Simulation summary

With RPBE on r²SCAN geometries, we obtain for Rh diffusion via vacancies in OsAl (Pm-3m) (replacing osmium, with an osmium-site vacancy as its partner) (remark: the same calculation in r2SCAN missed its lab check) an extrinsic diffusion activation energy (fixed vacancy concentration) of 2.71 eV.
With PBEsol on r²SCAN geometries, we obtain for In diffusion via vacancies in Pd2Si (P-62m) (replacing palladium, with a palladium-site vacancy as its partner) (remark: the same calculation in r2SCAN missed its lab check) an extrinsic diffusion activation energy (fixed vacancy concentration) of 1.18 eV.
With optB86b-vdW on r²SCAN geometries, we obtain for Co migration by the vacancy mechanism in NbSi2 (P6222) (on Si's site, paired with a vacancy of Si) (remark: the same calculation in r2SCAN missed its lab check) an extrinsic diffusion activation energy (fixed vacancy concentration) of 0.50 eV.
With RPBE on r²SCAN geometries, we obtain for Pt diffusion via vacancies in TiSi2 (Cmcm) (substituting for Si, with an Si vacancy partner, cell setting a < c < b) (remark: the same calculation in r2SCAN missed its lab check) an extrinsic diffusion activation energy (fixed vacancy concentration) of 1.46 eV.